crystal, space group, case, method, remark, work function [eV]
Sc3Hf2N4, C2/m, "(001) surface, 6.7 Å film", r²SCAN, -, 3.72
Ga2Al, P4/mmm, "(001) surface, 12.2 Å thin film", GAM, doubtful, 3.95
BaPd2Ge, R-3m, "(11-20) surface, 4.4 Å thin film", r²SCAN, -, 3.33
RbMoTeO6, P312, "(11-20) surface, 5.3 Å thin film", r²SCAN, doubtful: the cell's symmetry or starting geometry may have kept it from a lower structure, 5.09